BaCaGe (barium calcium germanide) (space group P4/nmm, #129), at 300 K by r²SCAN → lattice heat conductivity 1.8 W/(m·K), phonon thermal conductivity of the isotopically pure crystal 1.8 W/(m·K), lattice thermal conductivity including grain-boundary scattering (100 nm grains) 1.4 W/(m·K), phonon thermal diffusivity 1.5 mm²/s, isochoric heat capacity per unit volume 1.18 MJ/(m³ K), heat-capacity-weighted anharmonic linewidth (% of frequency) 2.6
YMoN3 (space group Ama2), at 300 K by r²SCAN → lattice heat conductivity 5.5 W/(m·K), phonon thermal conductivity of the isotopically pure crystal 5.5 W/(m·K), lattice thermal conductivity including grain-boundary scattering (100 nm grains) 3.5 W/(m·K), phonon thermal diffusivity 2.6 mm²/s, isochoric heat capacity per unit volume 2.10 MJ/(m³ K), heat-capacity-weighted anharmonic linewidth (% of frequency) 2.4
Ba₂YAg₅S₆ (barium yttrium silver sulfide) (space group C2/m, #12), at 300 K by r²SCAN → lattice heat conductivity 0.64 W/(m·K), phonon thermal conductivity of the isotopically pure crystal 0.64 W/(m·K), lattice thermal conductivity including grain-boundary scattering (100 nm grains) 0.56 W/(m·K), phonon thermal diffusivity 0.38 mm²/s, isochoric heat capacity per unit volume 1.69 MJ/(m³ K), heat-capacity-weighted anharmonic linewidth (% of frequency) 7.5
SrTeO₄ (space group Pbcn, #60), at 600 K by r²SCAN → lattice thermal conductivity (κ_l) along [100] 1.7 W/(m·K), b-axis lattice thermal conductivity 1.1 W/(m·K), lattice thermal conductivity along the c axis 2.1 W/(m·K)
21R-SiC (space group R3m), at 300 K by r²SCAN → lattice thermal conductivity (κ_l) along [100] 410 W/(m·K), b-axis lattice thermal conductivity 410 W/(m·K), lattice thermal conductivity along the c axis 280 W/(m·K); vs experiment: SiC (4H, P63mc): thermal conductivity = 345 W/(m K) (single crystal, along c, 300 K, semi-insulating); SiC (hexagonal α, P63mc): thermal conductivity = 490 W/(m K) (single crystal, in the basal plane, 298 K)
LaAs₂P (space group Pm, #6), at 300 K by r²SCAN (remark: metallic, and in good metals electrons carry most of the heat; the lattice part leaves out scattering by electrons, so may be too high) → lattice thermal conductivity (κ_l) along [100] 4.7 W/(m·K), b-axis lattice thermal conductivity 7.5 W/(m·K), lattice thermal conductivity along the c axis 5.0 W/(m·K)
Sc₂Se₃ (scandium selenide) (space group Immm, #71), at 600 K by r²SCAN → lattice heat conductivity 3.5 W/(m·K), phonon thermal conductivity of the isotopically pure crystal 3.5 W/(m·K), lattice thermal conductivity including grain-boundary scattering (100 nm grains) 2.5 W/(m·K), phonon thermal diffusivity 2.1 mm²/s, isochoric heat capacity per unit volume 1.67 MJ/(m³ K), heat-capacity-weighted anharmonic linewidth (% of frequency) 4.0
La₆Al₂GeS₁₄ (space group P3, #143), at 600 K by r²SCAN → lattice thermal conductivity (κ_l) along [100] 0.91 W/(m·K), b-axis lattice thermal conductivity 0.91 W/(m·K), lattice thermal conductivity along the c axis 0.90 W/(m·K)
BaGaSb (barium gallium antimonide) (space group P3m1, #156), at 600 K by r²SCAN+rVV10 → lattice thermal conductivity (κ_l) along [100] 3.0 W/(m·K), b-axis lattice thermal conductivity 3.0 W/(m·K), lattice thermal conductivity along the c axis 2.5 W/(m·K)
MgZrSe3 (space group P21/m), at 300 K by r²SCAN+rVV10 → lattice heat conductivity 2.5 W/(m·K), phonon thermal conductivity of the isotopically pure crystal 2.5 W/(m·K), lattice thermal conductivity including grain-boundary scattering (100 nm grains) 1.8 W/(m·K), phonon thermal diffusivity 1.5 mm²/s, isochoric heat capacity per unit volume 1.63 MJ/(m³ K), heat-capacity-weighted anharmonic linewidth (% of frequency) 2.7
HfTi₂S₆ (hafnium titanium sulfide) (space group P3̄1m, #162), at 300 K by r²SCAN+rVV10 → lattice heat conductivity 4.6 W/(m·K), phonon thermal conductivity of the isotopically pure crystal 4.6 W/(m·K), lattice thermal conductivity including grain-boundary scattering (100 nm grains) 2.5 W/(m·K), phonon thermal diffusivity 2.5 mm²/s, isochoric heat capacity per unit volume 1.82 MJ/(m³ K), heat-capacity-weighted anharmonic linewidth (% of frequency) 6.2
CaBe₂As₂ (calcium beryllium arsenide) (space group P3̄m1, #164), at 600 K by r²SCAN → lattice heat conductivity 11 W/(m·K), phonon thermal conductivity of the isotopically pure crystal 11 W/(m·K), lattice thermal conductivity including grain-boundary scattering (100 nm grains) 8.4 W/(m·K), phonon thermal diffusivity 4.8 mm²/s, isochoric heat capacity per unit volume 2.26 MJ/(m³ K), heat-capacity-weighted anharmonic linewidth (% of frequency) 1.7
BaPdSe₂ (barium palladium selenide) (space group Cmcm, #63), at 300 K by r²SCAN+rVV10 → lattice thermal conductivity (κ_l) along [100] 1.3 W/(m·K), b-axis lattice thermal conductivity 1.4 W/(m·K), lattice thermal conductivity along the c axis 1.7 W/(m·K)
Zn₂GaV₃O₈ (zinc gallium vanadium oxide) (space group R3̄, #148), at 600 K by r²SCAN+U → lattice heat conductivity 10 W/(m·K), phonon thermal conductivity of the isotopically pure crystal 10 W/(m·K), lattice thermal conductivity including grain-boundary scattering (100 nm grains) 6.0 W/(m·K), phonon thermal diffusivity 2.9 mm²/s, isochoric heat capacity per unit volume 3.62 MJ/(m³ K), heat-capacity-weighted anharmonic linewidth (% of frequency) 2.5
dmitryivanovite (CaAl₂O₄), at 600 K by r²SCAN → lattice thermal conductivity (κ_l) along [100] 1.9 W/(m·K), b-axis lattice thermal conductivity 2.0 W/(m·K), lattice thermal conductivity along the c axis 2.1 W/(m·K)
Cu2BeGeTe4 (space group I-4), at 600 K by r²SCAN+rVV10 → lattice thermal conductivity (κ_l) along [100] 5.7 W/(m·K), b-axis lattice thermal conductivity 5.7 W/(m·K), lattice thermal conductivity along the c axis 5.3 W/(m·K)
Cr2O5 (space group Pmmn), at 600 K by r²SCAN+U+rVV10 → lattice heat conductivity 2.9 W/(m·K), phonon thermal conductivity of the isotopically pure crystal 2.9 W/(m·K), lattice thermal conductivity including grain-boundary scattering (100 nm grains) 2.5 W/(m·K), phonon thermal diffusivity 1.0 mm²/s, isochoric heat capacity per unit volume 2.91 MJ/(m³ K), heat-capacity-weighted anharmonic linewidth (% of frequency) 4.5
Y₂CS (space group R3̄m, #166), at 300 K by r²SCAN → lattice heat conductivity 12 W/(m·K), phonon thermal conductivity of the isotopically pure crystal 12 W/(m·K), lattice thermal conductivity including grain-boundary scattering (100 nm grains) 8.1 W/(m·K), phonon thermal diffusivity 6.4 mm²/s, isochoric heat capacity per unit volume 1.91 MJ/(m³ K), heat-capacity-weighted anharmonic linewidth (% of frequency) 1.5
CaPdSeO6 (space group P312), at 300 K by r²SCAN → lattice thermal conductivity (κ_l) along [100] 20 W/(m·K), b-axis lattice thermal conductivity 20 W/(m·K), lattice thermal conductivity along the c axis 6.2 W/(m·K)
AlCrGeO₆ (space group P4₂nm, #102), at 300 K by r²SCAN+U → lattice thermal conductivity (κ_l) along [100] 14 W/(m·K), b-axis lattice thermal conductivity 14 W/(m·K), lattice thermal conductivity along the c axis 18 W/(m·K)
DyCuS₂ (dysprosium copper sulfide) (space group Pnma, #62), at 300 K by r²SCAN → lattice heat conductivity 2.1 W/(m·K), phonon thermal conductivity of the isotopically pure crystal 2.1 W/(m·K), lattice thermal conductivity including grain-boundary scattering (100 nm grains) 1.4 W/(m·K), phonon thermal diffusivity 1.1 mm²/s, isochoric heat capacity per unit volume 1.87 MJ/(m³ K), heat-capacity-weighted anharmonic linewidth (% of frequency) 4.8
Li₄PbO₄ (lithium lead oxide) (space group Cmcm, #63), at 300 K by r²SCAN → lattice heat conductivity 7.9 W/(m·K), phonon thermal conductivity of the isotopically pure crystal 8.0 W/(m·K), lattice thermal conductivity including grain-boundary scattering (100 nm grains) 4.4 W/(m·K), phonon thermal diffusivity 2.8 mm²/s, isochoric heat capacity per unit volume 2.83 MJ/(m³ K), heat-capacity-weighted anharmonic linewidth (% of frequency) 1.8
Li₂NiO₂ (lithium nickel oxide) (space group Immm, #71), at 300 K by r²SCAN+U → lattice heat conductivity 35 W/(m·K), phonon thermal conductivity of the isotopically pure crystal 37 W/(m·K), lattice thermal conductivity including grain-boundary scattering (100 nm grains) 20 W/(m·K), phonon thermal diffusivity 11 mm²/s, isochoric heat capacity per unit volume 3.20 MJ/(m³ K), heat-capacity-weighted anharmonic linewidth (% of frequency) 1.2
CaAlH₅ (calcium aluminum hydride) (space group P2₁/c, #14), at 600 K by r²SCAN → lattice thermal conductivity (κ_l) along [100] 2.8 W/(m·K), b-axis lattice thermal conductivity 2.7 W/(m·K), lattice thermal conductivity along the c axis 3.2 W/(m·K)